Within N12, YSi3 (space group Cmcm, no. 63) is found to have a computed E_g of 0.00 eV. OsAl2 (space group Pnma, no. 62) was studied in PET-MAD-S 1.6 (machine-learned potential), where its atomic volume equals 14.0 A^3/atom. Ag2ScAlO4 (space group P2/m) (1 + 1 superlattice) was studied in PBEsol, where its average high-frequency dielectric constant equals 6.185 and its isotropically averaged refractive index n(λ → ∞) equals 2.487. IrPb2 (space group Fm-3m, no. 225) was studied in AM05, where its 589 nm reflectivity equals 71.20 %, its n at 589 nm equals 2.252, its imaginary refractive index (589 nm) equals 4.550, its n at 193 nm equals 1.201 and its imaginary refractive index (193 nm) equals 2.061. Hf4C (space group Pm-3m, no. 221) was studied in HSE06, where its computed E_g equals 0.00 eV. Within HSE06, Ta3Zn (space group Pm-3n, no. 223) (remark: doubtful: it includes the strain energy of another functional's geometry) is found to have an E_f of 0.09 eV per atom. Within HSE06, CsRbAg2Cd2Se4 (space group P-4m2, no. 115) ((1,1) superlattice) is found to have a computed E_g of 1.64 eV. Within r²SCAN, AgLaPdPtAl2 (space group P2/c, no. 13) ((2,2) superlattice) is found to have an atomic volume of 19.5 A^3/atom. Within PBEsol, CeAuGe (space group P63mc, no. 186) is found to have an E_f of -0.73 eV per atom. Fe3AlSi2 (space group P4/mmm, no. 123) was studied in r²SCAN, where its atomic volume equals 10.6 A^3/atom. Within r²SCAN, Co2Zn2SnGe (space group Cm, no. 8) ((2,2) superlattice) is found to have an atomic volume of 15.6 A^3/atom. Within PBEsol, ZrCrV4C2 (space group C2/m) (2 + 2 superlattice) is found to have an E_f of -0.27 eV per atom. Within SevenNet-l3i5 (machine-learned potential), DyCuOTe (space group P4/nmm, no. 129) is found to have an atomic volume of 18.7 A^3/atom. Within PBEsol, YbPdPtPb (space group P4/mmm, no. 123) ((3,3) superlattice) is found to have a 589 nm reflectivity of 66.92 %, a n at 589 nm of 1.931, an imaginary refractive index (589 nm) of 3.841, a n at 193 nm of 1.270 and an imaginary refractive index (193 nm) of 1.795. Ru2CuAl3 (space group Cmmm, no. 65) was studied in PBEsol, where its electronic density of states near the Fermi level (within about 0.4 eV) equals 0.311 states/eV per atom. Within r²SCAN, ordered Co3Al0.5Ga0.5 (space group P4/nmm, no. 129) ((2,2) superlattice) (remark: doubtful) is found to have an atomic volume of 11.5 A^3/atom.